First-principles data

scalar-relativistic Hartree-Fock predicts that an isolated pair of neutral Ru and I atoms (lowest electronic state found, relative to the separate atoms) (remark: not checked against measurements) has an interaction energy at a separation of 2.4 Å of -1.258 eV.

scalar-relativistic LDA predicts that an isolated pair of neutral S and Se atoms (lowest electronic state found, relative to the separate atoms) (remark: not checked against measurements) has an interaction energy at a separation of 0.5 Å of 1079.8 eV, an interaction energy at a separation of 0.6 Å of 595.9 eV, an interaction energy at a separation of 0.7 Å of 348.8 eV, an interaction energy at a separation of 0.8 Å of 218.1 eV, an interaction energy at a separation of 0.9 Å of 142.0 eV and an interaction energy at a separation of 1 Å of 93.08 eV.

scalar-relativistic Hartree-Fock predicts that an isolated pair of neutral He and In atoms (lowest electronic state found, relative to the separate atoms) (remark: not checked against measurements) has an interaction energy at a separation of 1.3 Å of 7.159 eV, an interaction energy at a separation of 1.4 Å of 4.981 eV, an interaction energy at a separation of 1.5 Å of 3.537 eV, an interaction energy at a separation of 1.6 Å of 2.559 eV, an interaction energy at a separation of 1.8 Å of 1.404 eV and an interaction energy at a separation of 2 Å of 0.802 eV.

scalar-relativistic LDA predicts that an isolated pair of neutral Cu and In atoms (lowest electronic state found, relative to the separate atoms) (remark: not checked against measurements) has an interaction energy at a separation of 0.3 Å of 8831.4 eV, an interaction energy at a separation of 0.35 Å of 5924.5 eV, an interaction energy at a separation of 0.4 Å of 4128.2 eV, an interaction energy at a separation of 0.45 Å of 2976.3 eV, an interaction energy at a separation of 0.5 Å of 2128.6 eV and an interaction energy at a separation of 0.6 Å of 1124.3 eV.